Q: What does r²SCAN+rVV10 give for La4SnBi2 in I-42d?
A: The La-site V_zz is -4.63 ×10²¹ V/m², the La quadrupolar asymmetry parameter η_Q is 0.32, the abs(C_Q) for La is 23.1 MHz, the highest ν_NQR(La) is 4.89 MHz, the Sn-site V_zz is 5.05 ×10²¹ V/m² and the Sn quadrupolar asymmetry parameter η_Q is 0.00.

Task: estimate the DFT (r2SCAN) result for Re6TlSe8Cl3 in P-1, No. 2.
Answer: Tl-site V_zz -7.68 ×10²¹ V/m² and Tl quadrupolar asymmetry parameter η_Q 0.40

Q: What does DFT (r2SCAN) give for CrW7 in R-3m, No. 166?
A: The Cr-site V_zz is 0.84 ×10²¹ V/m², the Cr quadrupolar asymmetry parameter η_Q is 0.00, the abs(C_Q) for Cr is 3.05 MHz and the highest ν_NQR(Cr) is 1.53 MHz.

Task: estimate the DFT (r2SCAN) result for V2MgO6 in C2/m, No. 12.
Answer: Mg-site V_zz -1.78 ×10²¹ V/m², Mg quadrupolar asymmetry parameter η_Q 0.87, abs(C_Q) for Mg 8.58 MHz, highest ν_NQR(Mg) 2.32 MHz, V-site V_zz -2.28 ×10²¹ V/m² and V quadrupolar asymmetry parameter η_Q 0.75